Computed values

At the r2SCAN meta-GGA level, orthorhombic MnO₃Yb shows an elongation of the equilibrium crystal shape of 1.04, an equilibrium morphology flatness of 1.04, an average surface energy of the equilibrium crystal shape of 1.26 J/m², a formation energy of a 5-nanometer particle of -2.725 eV/atom and an equilibrium morphology sphericity of 0.92. At the DFT-LDA level, ordered LaTe₀.₂₅S₀.₇₅ (R-3m, no. 166) shows a volume of 25.8 Å³ per atom. At the r2SCAN meta-GGA level, zeta′-Ag₂Ga shows a formation energy per atom of -0.01 eV/atom. At the r2SCAN+rVV10 level, CoInLa₄ (F-43m, no. 216) shows a density ρ of 7.04 g cm⁻³, a decomposition energy (negative if stable) of 47 meV/atom, a cohesive energy per atom of 4.33 eV/atom and a Fermi-level density of states of 1.03 per eV per atom. According to r2SCAN meta-GGA, the (130) surface of PdZnIn (Cmcm) has a ΔE_ads of undissociated H₂O at the r²SCAN level of -0.27 eV. According to r2SCAN meta-GGA, MnN₃₆W₁₈Zn₁₇ (P-3m1, no. 164) has a density ρ of 11.66 g cm⁻³, a decomposition energy (negative if stable) of 35 meV/atom and a cohesive energy per atom of 5.20 eV/atom. According to r2SCAN+rVV10, a (01-15)-oriented surface of AsHgInSe (R3m, no. 160) has a surface formation energy of 0.61 J/m². At the a hydrogen-like model (on r2SCAN's band mass) level, interstitial I in In4Sn3O12 (P-1) (remark: a hydrogen-like estimate) shows a donor CTL below the CB minimum of 0.01 eV. According to r2SCAN meta-GGA, Cu3Au4Al (I4/mmm) has a net spin moment of 0.00 μB per atom. According to r2SCAN meta-GGA, S₃SbSc₄ (R-3m, no. 166) has a shear modulus G of 57 GPa and a Young's modulus of 142 GPa. At the r2SCAN meta-GGA level, Er4PSe3 (Cmmm) shows a formation energy per atom of -2.01 eV/atom. According to HSE06 hybrid DFT, H₆K₂O₆Sn (R-3, no. 148) has a calculated min. direct gap of 5.71 eV, a calculated band gap including spin-orbit coupling of 5.70 eV, a density ρ of 3.09 g cm⁻³ and a decomposition energy (negative if stable) of -33 meV/atom. Measurements on it find a density of 3.197 g/cm³ (298 K). At the the study of a defect (r2SCAN+rVV10, against HSE06's band edges, with one trapped carrier's self-interaction removed) level, a silver-on-magnesium substitution in ordered Mg₀.₂₅Cd₀.₅Zn₀.₂₅Se (I-4, no. 82) shows a mid-gap defect formation energy in the most favourable chemical-potential limit of 0.57 eV and a defect formation energy at mid-gap on the lowest-energy site under the most favorable growth conditions of 0.57 eV. At the the study of doping limits (r2SCAN, against HSE06's band edges) level, CaO₆V₂ (C2/m, no. 12) shows a p-type doping limit relative to the valence band maximum of 1.95 eV and an n-type doping limit below the CBM of 0.71 eV. At the r2SCAN meta-GGA level, Ir₇N₁₆V (P1, no. 1) shows a volume of 9.1 Å³ per atom. At the r2SCAN+rVV10 level, Y10Ge3Bi3 (P-62m) shows a formation energy per atom of -0.89 eV/atom.